When PbGe4C [P3m1] is calculated with HSE06, the density of states within about 0.2 eV of the Fermi level is 0.210 states/eV per atom.
We ran r2SCAN on CGe$_{3}$ [#187] (remark: doubtful) and found that its density of states within about 0.2 eV of the Fermi level is 0.162 states/eV per atom.
We ran HSE06 on Au$_{3}$Pt$_{2}$Y [#44] and found that its density of states within about 0.2 eV of the Fermi level is 0.205 states/eV per atom.
We ran PBEsol on BCo$_{2}$NiY [#123] and found that its density of states within about 0.2 eV of the Fermi level is 0.163 states/eV per atom, its shear modulus (Hill average) is 81.09 GPa, its Young's modulus (Hill average) is 211.6 GPa, its elastic constant C11 is 351.8 GPa, its elastic constant C12 is 105.8 GPa and its elastic constant C13 is 88.51 GPa.
When RuCo2Ga3 [P4/mmm] is calculated with r2SCAN, the density of states within about 0.2 eV of the Fermi level is 0.420 states/eV per atom, the shear modulus (Hill average) is 101.5 GPa, the Young's modulus (Hill average) is 261.7 GPa, the elastic constant C11 is 308.4 GPa, the elastic constant C12 is 152.3 GPa and the elastic constant C13 is 154.4 GPa.
We ran vdW-DF3-opt1 on InZn$_{2}$ [#63] and found that its density of states within about 0.2 eV of the Fermi level is 0.333 states/eV per atom.
When S$_{4}$Te$_{2}$Zr$_{3}$ [#164] (under an applied pressure of 1.5 GPa) is calculated with rVV10, the density of states within about 0.2 eV of the Fermi level is 0.278 states/eV per atom.
We ran SCAN+rVV10 on Mg$_{2}$TaTi [#123] and found that its density of states within about 0.2 eV of the Fermi level is 0.921 states/eV per atom, its mean Fermi velocity is 3.256 10⁵ m/s, its spin polarisation near the Fermi level is 3.28 % and its largest spin moment on one atom is 1.068 μB.
We ran OFR2 on B$_{5}$NP$_{3}$Sb [#160] and found that its density of states within about 0.2 eV of the Fermi level is 0.054 states/eV per atom.
We ran rVV10 on Mo$_{2}$ReSSe$_{5}$ [#8] ((001) plane strained biaxially by -2.4%) and found that its density of states within about 0.2 eV of the Fermi level is 0.439 states/eV per atom and its mean in-plane stress, positive in tension is -3.816 GPa.
We ran mBEEF on GaLa$_{3}$O [#221] (using the La$_{3}$AlO cell parameters) and found that its density of states within about 0.2 eV of the Fermi level is 0.627 states/eV per atom.
We ran WC on Cu$_{2}$HgPbS$_{4}$ [#121] and found that its density of states within about 0.2 eV of the Fermi level is 0.274 states/eV per atom.